At the MS2 level, Mg4Sb5As3 in P1 shows a formation energy referenced to the Pna21 phases of MgSb2 and MgAs2 of 9.760 meV per atom.